Calculated properties

[r2SCAN meta-GGA] KNaSr4Ti4Ta2N12 (P4/nmm): B0 = 115 GPa
[GGA-PBEsol] BaRu2SiC (Cmcm): B0 = 140 GPa
[r²SCAN+rVV10] TaW7 (Im-3m): B0 = 312 GPa
[r2SCAN meta-GGA] HfSn6O8 (R-3, No. 148): B0 = 35 GPa
[r2SCAN meta-GGA] CsCa3SiAs (P-421m, No. 113): B0 = 25 GPa
[r2SCAN meta-GGA] SrCu2ZnSe3 (Pnma, No. 62): B0 = 52 GPa
[r2SCAN meta-GGA] Ba2XeO6 (Fm-3m, No. 225): B0 = 61 GPa
[r²SCAN+rVV10] BiIn2O3F3 (P2/c, No. 13): B0 = 94 GPa
[r²SCAN+rVV10] Ba2ThSn2P4 (P-3m1, No. 164): B0 = 55 GPa
[r2SCAN meta-GGA] Ca3AuN (Pm-3m): B0 = 60 GPa
[r2SCAN meta-GGA] Y3O4I (P4/mmm, No. 123): B0 = 68 GPa
[r2SCAN meta-GGA] Sm3Ni3Sb4 (I-43d): B0 = 85 GPa
[r2SCAN meta-GGA] Y2AlSi (Amm2, No. 38): B0 = 79 GPa
[r2SCAN meta-GGA] K2Ir2PtGe3 (Cmcm, No. 63): B0 = 48 GPa
[r²SCAN+rVV10] NdFeSi (P4/nmm): B0 = 82 GPa
[r2SCAN meta-GGA] K3NaCaCl6 (R-3c): B0 = 19 GPa